First-principles data

[GGA-PBEsol] intermetallic Ru₅ZnAl₇ (I4mm): calculated VBM–CBM gap = 0.00 eV
[r²SCAN] ZnSO4 (Pnma): calculated VBM–CBM gap = 4.84 eV
[HSE] Ba₂CeO₄ (barium cerium oxide) (I4/mmm): calculated VBM–CBM gap = 4.37 eV
[HSE] Na7Be8MnSiO4(AsO4)7 (P1): calculated VBM–CBM gap = 5.21 eV
[HSE] TiSi₁₇N₂₄ (Pm): calculated VBM–CBM gap = 3.40 eV
[HSE] CaCu₇Mn₄AlGe₃Se₁₆ (P1): calculated VBM–CBM gap = 1.43 eV
[r2SCAN+rVV10] MgAl₂Te₄ (magnesium aluminum telluride) (Pna2₁): calculated VBM–CBM gap = 2.12 eV
[HSE] SrPt₂O₅ (strontium platinum oxide) (P4₂/mnm): calculated VBM–CBM gap = 2.19 eV
[HSE] LaHfTaO₆ (lanthanum hafnium tantalum oxide) (P312): calculated VBM–CBM gap = 5.97 eV
[r2SCANh] BiTa7V7ReO40 (Cm): calculated VBM–CBM gap = 2.50 eV
[r²SCAN] LiMo₃B₈ (lithium molybdenum boride) (C2/m): calculated VBM–CBM gap = 0.00 eV
[r2SCAN+rVV10] Li₂MgBr₄ (lithium magnesium bromide) (Fmmm): calculated VBM–CBM gap = 4.81 eV
[HSE] Ti12O23(O2) (Cm): calculated VBM–CBM gap = 3.91 eV
[an optimally tuned hybrid with spin-orbit coupling] BaAu₂SnS₄ (barium gold tin sulfide) (C222₁): calculated VBM–CBM gap = 1.91 eV
[HSE] Cs2TaNbN4 (I-4): calculated VBM–CBM gap = 2.89 eV
[HSE] RaGeSi₅N₈ (Cm): calculated VBM–CBM gap = 4.68 eV